{"compound": "clean W(110)", "system": "ordered monolayer of the carboxylic acid C12H22O2 (R-COOH → RCOO* + ½ H2, R = undec-10-enyl)", "method": "r²SCAN+rVV10 on rev-vdW-DF2 geometries", "remark": "this kind of calculation missed its lab check; at one density or more, a carboxylate has bent over, and binds through its carbon too", "grafting density σ with minimum energy per molecule (σ = 3.54, 4.04 or 4.72) [molecules/nm²]": 3.54}
{"compound": "w-AlN", "system": "hafnium replacing aluminum next to titanium replacing aluminum, charge -1, spin 3/2, about C1 symmetry, nucleus: N with 2 Al at 1.80 to 1.82 Å, 1 Hf at 2.02 Å and 1 Ti at 2.07 Å, 2.07 Å from the atom with the most spin", "method": "hybrid DFT (HSE06)", "remark": "the ground state is unsure", "¹⁴N isotropic hyperfine coupling constant [MHz]": -1.34, "nitrogen-14 anisotropic hyperfine parameter (A∥ − a)/2 [MHz]": -0.77, "CQ(¹⁴N) [MHz]": -0.70, "η": 0.37, "Voronoi spin population of the atom [electrons]": 0.102, "local s-channel spin population (PAW-sphere projection) [electrons]": -0.001}
{"compound": "gaseous WF5(NiPr2)⁺", "system": "doublet, cation of: (diisopropylamido)pentafluorotungsten", "method": "ωB97X-D3(BJ)", "remark": "the ion is at best metastable", "minimum center–ligand bond length r(W–F) [Å]": 1.809, "longest W–F distance from the central atom to a ligand [Å]": 1.819, "W-N internuclear distance [Å]": 2.153, "minimum bond angle θ(F–W–F) [°]": 88, "∠(F–W–F)_max [°]": 173, "smallest fluorine–tungsten–nitrogen angle [°]": 82}
{"compound": "hydroxylated α-cristobalite SiO2(101) (single silanols, 4.9 OH/nm²)", "system": "reaction O-SiH3* + iPrOH → O-SiH2(OiPr)* + H2 (co-reactant's ligand exchange; following O-H* + SiH3(NiPr2) → O-SiH3* + HNiPr2; the grafted Si is bonded to one O of the surface), simulation cell of area 1.63 nm²", "method": "transition-state theory on RPBE//r²SCAN+rVV10", "remark": "r2SCAN+rVV10 missed its lab check on barriers; a higher saddle may lie on the way", "log10(r/s⁻¹) per free site from the gas at 1 Torr and 100 °C": -17.6, "log10(r/s⁻¹) per free site from the gas at 1 Torr and 200 °C": -14.1, "log10(r/s⁻¹) per free site from the gas at 1 Torr and 300 °C": -11.7, "log10(r/s⁻¹) per free site from the gas at 1 Torr and 400 °C": -10.1, "log10(k/s⁻¹) from the adsorbed state at 100 °C": -9.3, "log10(k/s⁻¹) from the adsorbed state at 200 °C": -5.0}
{"compound": "initially clean Rh(100) after adsorption of 0.9 H atoms per nm²", "system": "cell area 1.15 nm²", "method": "r²SCAN+rVV10", "remark": "its electronic state is in doubt", "initial mean Bader charge of surface Rh later bonded to 1 added H [e]": -0.04, "average Bader charge on surface Rh atoms with 1 added H, after surface modification [e]": 0.03, "⟨d(Rh–Rh)⟩ of the intact back bonds before modification for surface Rh bonded to 1 of the added H atoms [Å]": 2.650, "mean bond distance from surface Rh carrying 1 added H to its back-bonded Rh neighbors, intact bonds, after modification [Å]": 2.663}
{"compound": "4H-SiC", "space_group": "P63mc", "system": "native carbon interstitial next to a hydrogen interstitial defect, total spin moment of 0 μB in the +1 charge state and 1 μB in the 0 charge state", "method": "hybrid DFT (HSE06)", "remark": "from an extrapolated curve; such barriers missed their lab check, and real ones can be far lower", "ΔEb for electron capture, q = +1 (classical, from potential energy curves along the configuration coordinate) [eV]": 0.99}
{"compound": "amorphous In-Ga-Zn-O (In:Ga:Zn = 3:1:2)", "system": "O atom (bonded to 1 In, 1 Ga and 2 Zn; 3.44 Å from the defect) at an O vacancy (charge 0; the missing O was bonded to 3 In and 1 Ga; nearest metals In at 1.9 Å, In at 2.1 Å, In at 2.3 Å, Ga at 2.9 Å and Zn at 3.3 Å)", "method": "HSE06 on r²SCAN geometries", "remark": "such values missed their lab check; a learned potential made the glass", "¹⁷O NMR quadrupolar coupling parameter C_Q [MHz]": -3.52}
{"compound": "hydroxylated monoclinic HfO2(-111), with 2.3 terminal OH and 2.3 bridging OH per nm²", "system": "Cl atom (bonded to In, and to Hf of the surface; one of 2 alike) of intact adsorbed InCl3, coverage 0.76 per nm²", "method": "PBEsol ΔSCF on r²SCAN+rVV10 geometries", "remark": "its lab check passed, but had no case like this", "Cl 2p3/2 binding energy (referenced to the vacuum level of the adsorbate-free surface, calibrated to one measured line) [eV]": 203.75}
{"compound": "clean Pt(111)", "system": "Hf atom (bonded to 3 N and 5 C) of intact adsorbed HfCp(NMe2)3, surface coverage 0.94 nm⁻²", "method": "RPBE ΔSCF on r²SCAN+rVV10 geometries", "remark": "not checked against measurements; less sure for a transition metal in a compound", "core-level Hf 4f7/2 binding-energy shift (relative to Hf bonded to 3 N and 5 C in gaseous HfCp(NMe2)3, after adding the adsorbate-free surface's work function) [eV]": 1.31}
{"compound": "amorphous gallium zinc oxide with an atomic Ga:Zn ratio of 2:1", "system": "O atom (neighbours Ga at 1.84 Å (which has 4 O), Ga at 1.88 Å (4 O), Ga at 1.92 Å (5 O); 1.85 Å from the defect) at an O vacancy (charge +2; the missing O was bonded to 2 Ga and 1 Zn; nearest metals Ga at 1.9 Å, Ga at 2.2 Å, Zn at 2.5 Å, Ga at 3.4 Å and Ga at 3.5 Å), spectral broadening 1 eV, measured ZnO peak used as the energy calibration standard", "method": "LAK with a full core hole on r²SCAN geometries", "remark": "such values missed their lab check; a learned potential made the glass", "leading-edge position of the O K-edge XAS at σ_abs = 0.25 Mb [eV]": 533.12, "center of mass of the O K-edge XAS spectrum between 528 and 548 eV [eV]": 538.83, "O K-edge XAS peak position (1st of 2 peaks) [eV]": 535.2, "O K-edge absorption peak energy (2nd of 2 peaks) [eV]": 546.0}
{"compound": "aqueous cleavage of the Sn-O bond of Sn(CH3)2(OH)-OSn(OH)2CH3 (a cluster model of a tin-oxo resist) by HF2⁻", "system": "3 additional explicit water molecules, 1 M etchant, pathway in which the metal first binds the incoming group", "method": "PBE0-D3(BJ)/SMD//B3LYP-D4", "remark": "this method missed its lab check; no saddle was found, so a constrained structure stands in for it; includes the metal's uptake of water; the metal may hold too few waters; forms with a further bridge, which can be much lower, were left out", "free energy of the second transition state (formation of the Sn–F bond) relative to the isolated reactants at 25 °C [kJ/mol]": 2.2, "G_rel of the 4th TS (Sn–O bond-breaking step, 25 °C, separated reactants as reference) [kJ/mol]": 7.8}
{"compound": "CH2CCC* dissociation into CH2C* and C2* on the Co/Si-terminated CoSi2(110) surface", "method": "harmonic transition-state theory on optB88-vdW//rev-vdW-DF2", "remark": "the same calculation in rev-vdW-DF2 missed its lab check on barriers; the barrier may be too low, as DFT didn't follow the whole path", "log10 of the forward rate constant in s⁻¹ at 200 °C": -3.0, "log10 of the forward rate constant in s⁻¹ at 300 °C": -0.2, "log10 of the forward rate constant in s⁻¹ at 400 °C": 1.9, "log10 of the backward rate constant in site⁻¹ s⁻¹ at 300 °C and unit coverages": 4.9}
{"compound": "Nb-substituted cubic SrTiO3 (Pm-3m) ([Nb] = 2.1×10²¹ cm⁻³, 12.5% of Ti sites)", "system": "periodically doped with neutral impurities, r2SCAN cell parameters from before doping, excluding SOC", "method": "TASK on r²SCAN geometries", "remark": "the same calculation in HSE06 missed its lab check; forms that distort the whole host were lower", "Fermi energy measured from the top of the valence band [eV]": 3.127, "m*_opt (electrons) [mₑ]": 0.759, "bare free-carrier plasmon energy [eV]": 1.95}
{"compound": "rutile TiO2", "space_group": "P42/mnm", "system": "Pt on Ti's site, charge -1, spin 1/2, about D2h symmetry, nucleus: O with 2 Ti at 1.91 to 1.95 Å and 1 Pt at 2.02 Å, 2.02 Å from the atom with the most spin, mean of 4 alike", "method": "r²SCAN on HSE06 geometries", "remark": "in a test radical the isotropic part was over 25% off the all-electron value", "¹⁷O A_iso [MHz]": -12.2, "anisotropic ¹⁷O hyperfine coupling constant b (A∥ = a + 2b) [MHz]": -0.96}
{"compound": "gas-phase oxidative addition MoHCp(CO)2 + H2O → MoH2Cp(OH)(CO)2", "method": "ωB97X-D3(BJ)", "ΔS‡(298 K, 1 bar) relative to separated reactants on the singlet surface [J/(mol K)]": -153.4, "ΔZPE‡ (singlet, relative to separated reactants) [kJ/mol]": -2.0}
{"compound": "Si2Cl6 on Si-terminated NiSi2(111) with a preadsorbed CO density of 5.2 × 10¹⁴ cm⁻²", "system": "A = 1.15 nm²", "method": "r²SCAN+rVV10//rev-vdW-DF2", "remark": "the same calculation in rev-vdW-DF2 missed its lab check on clean surfaces", "energy of adsorption (negative = exothermic) [eV]": -0.66, "adsorption energy difference from the bare surface (positive if weaker) [eV]": -0.15}
{"compound": "amorphous SiO2 with an amorphous Al2O3 overlayer", "system": "O atom (bonded to 3 Al at 1.74 to 1.84 Å; 2.1 Å from the defect's centre; 1.8 Å into the amorphous Al2O3 from the interface) at an O vacancy (charge 0; 0.5 Å into the amorphous Al2O3 from the interface) in a stack", "method": "HSE06 ΔSCF", "remark": "atoms' shifts narrowly missed their lab check; one small model of the interface", "O 1s CLS vs. mean BE inside defect-free a-Al2O3 [eV]": 0.15}
{"compound": "interstitial H in amorphous In-W oxide (In:W = 14:1)", "system": "mean over 9 sites with 2 In around the site", "method": "hybrid DFT (HSE06)", "remark": "a learned potential made the glass; not checked against measurements; in r2SCAN it would probably ionise first at most sites", "lowest barrier for a single H hop between metal atoms, charge state -1 [eV]": 1.00}
{"compound": "amorphous indium zinc oxide with an atomic In:Zn ratio of 1:5", "system": "O atom (bonded to 2 In and 2 Zn; 3.70 Å from the defect) at an O vacancy (charge +2; the missing O was bonded to 2 In and 2 Zn; nearest metals Zn at 2.3 Å, Zn at 2.4 Å, In at 2.4 Å, In at 2.7 Å and Zn at 2.9 Å)", "method": "DFT (r2SCAN)", "remark": "such values missed their lab check; a learned potential made the glass", "¹⁷O NMR quadrupolar coupling parameter C_Q [MHz]": 2.45, "quadrupole asymmetry parameter η": 0.68}
{"compound": "Ni(iPr-amd)2 adsorbed on Al/Ni-terminated NiAl(110) precovered with 12.2 Al per nm²", "system": "1.64 nm² cell, iPr-amd: N,N'-diisopropylacetamidinate", "method": "rev-vdW-DF2", "remark": "the surface itself rearranges", "Bader charge on the adsorbate (net) [e]": -2.69}
{"compound": "decomposition of *Mo(CH2CHCH2)4 to *Mo(CH2CHCH2)3 and *CH2CHCH2 on NH-modified Mo(110) (NH coverage 9.1 nm⁻²)", "system": "A = 1.75 nm²", "method": "RPBE//rev-vdW-DF2", "remark": "the layer has a lower arrangement that the search missed; any barrier to entering the layer is left out", "TS energy vs. gas-phase reactant [eV]": 1.99}
{"compound": "N on O's site near the interface of SiO2 on the polar faces of Al0.25Ga0.75N", "system": "2.5 Å into the amorphous SiO2 from interface 2, the N face, (000-1), of Al0.25Ga0.75N against SiO2, at a site bonded to 2 Si", "method": "hybrid DFT (HSE06)", "remark": "one site in one model; this method missed its lab check", "effective U for charge state 0 [eV]": 0.99}
{"compound": "rutile SnO2", "space_group": "P42/mnm", "system": "In on Sn's site next to In on Sn's site, charge -1, spin 1/2, about Cs symmetry, nucleus: Sn with 6 O at 2.04 to 2.07 Å, 4.89 Å from the atom with the most spin, mean of 2 alike", "method": "r²SCAN on HSE06 geometries", "Voronoi spin population of the atom [electrons]": 0.000}
{"compound": "amorphous indium gallium oxide with an atomic In:Ga ratio of 2:1", "system": "In atom (bonded to 5 O; 2.91 Å from the defect) at interstitial H (charge -1; as H on metal; nearest metals Ga at 1.7 Å, In at 1.9 Å, In at 2.9 Å, In at 3.2 Å and Ga at 3.6 Å)", "method": "LAK on r²SCAN geometries", "remark": "such values missed their lab check, which had only other elements; a learned potential made the glass; usually not the lowest form at this charge", "indium-115 quadrupolar coupling C_Q [MHz]": 153}